We ran HSE06 + one-dimensional multiphonon theory on a nitrogen interstitial defect in α-Al2O3 (spin magnetic moments of 1 and 0 μB in charge states 0 and -1, respectively, metastable in charge state -1) (remark: other routes probably dominate; such values missed their lab check badly, and real capture can be far faster) and found that its hole-capture cross section of the -1 charge state at 300 K, direct multiphonon process is 7.9e-21 cm², its hole-capture cross section of the -1 charge state at 150 K, direct multiphonon process is 5.7e-21 cm², its hole-capture cross section of the -1 charge state at 450 K, direct multiphonon process is 2.6e-20 cm², its Cp (300 K, direct multiphonon capture, defect charge q = -1 before capture) is 6.3e-14 cm³/s and its thermal activation energy of σp near 300 K, hole capture by the defect in charge state -1 is 0.05 eV. When an yttrium vacancy in C-type Y2O3 (Y site surrounded by 6 O atoms averaging 2.28 Å away, m_tot(q = +1) = 2 μB, m_tot(q = 0) = 1 μB) is calculated with r²SCAN + one-dimensional multiphonon theory with HSE06 coupling (remark: the host also self-traps holes; from an extrapolated curve; such values missed their lab check badly, and real capture can be far faster), the hole-capture cross section of the 0 charge state at 300 K, direct multiphonon process is 8.1e-16 cm². When a vanadium-on-lanthanum substitution in hexagonal La2O3 (spin magnetic moments of 1 and 2 μB in charge states +1 and 0, respectively) is calculated with DD-r²SCAN + one-dimensional multiphonon theory with HSE06 coupling (remark: the host also self-traps holes; from an extrapolated curve; such values missed their lab check badly, and real capture can be far faster), the hole-capture cross section of the 0 charge state at 300 K, direct multiphonon process is 1.2e-21 cm². We ran r²SCAN + one-dimensional multiphonon theory with HSE06 coupling on Sn on In's site next to a vacancy of O in bixbyite In2O3 [Ia-3] (on the In site with 6 O neighbours at a mean 2.19 Å, net spin 1 μB at charge +2 and 0 μB at charge +1) (remark: one charge is never the lowest (negative U); the pair isn't bound at some charges; from an extrapolated curve; near or past the s-wave limit, so it only shows fast capture; such values missed their lab check badly, and real capture can be far faster) and found that its direct multiphonon electron capture cross-section at 300 K, charge state +2 is 7.4e-12 cm². We ran r²SCAN + one-dimensional multiphonon theory with HSE06 coupling on a ruthenium-on-indium substitution in ZB InP (spin magnetic moments of 0 and 1 μB in charge states +1 and 0, respectively) (remark: other routes probably dominate; such values missed their lab check badly, and real capture can be far faster) and found that its hole-capture cross section of the 0 charge state at 300 K, direct multiphonon process is 3.3e-20 cm². We ran r²SCAN + one-dimensional multiphonon theory with HSE06 coupling on an osmium-on-titanium substitution in rutile (TiO2) (spin magnetic moments of 1 and 2 μB in charge states +3 and +2, respectively) (remark: depends on the cell's size; from an extrapolated curve; other routes probably dominate; such values missed their lab check badly, and real capture can be far faster) and found that its direct multiphonon electron capture cross-section at 300 K, charge state +3 is 5.4e-21 cm². We ran r²SCAN + one-dimensional multiphonon theory with HSE06 coupling on a hydrogen–vacancy defect pair (H_i–V_Si) in zinc-blende Si0.5Ge0.5 (ordered alloy, total magnetic moment 2 μB for q = -1 and 1 μB for q = -2) (remark: the spin is unsure; from an extrapolated curve; other routes probably dominate; such values missed their lab check badly, and real capture can be far faster) and found that its hole-capture cross section of the -2 charge state at 300 K, direct multiphonon process is 4.2e-21 cm². We ran HSE06 + one-dimensional multiphonon theory on a vacancy–boron defect pair (V_N–B_Ga) in wurtzite GaN [P63mc] (spin magnetic moments of 1 and 0 μB in charge states +2 and +1, respectively, metastable in charge state +1) (remark: one charge is never the lowest (negative U); other routes probably dominate; such values missed their lab check badly, and real capture can be far faster) and found that its direct multiphonon electron capture cross-section at 300 K, charge state +2 is 5.1e-19 cm², its direct multiphonon electron capture cross-section at 150 K, charge state +2 is 2.2e-20 cm², its direct multiphonon electron capture cross-section at 450 K, charge state +2 is 6.9e-18 cm², its Cn (300 K, direct multiphonon capture, defect charge q = +2 before capture) is 1.3e-11 cm³/s and its thermal activation energy of σn near 300 K, electron capture at q = +2 is 0.15 eV.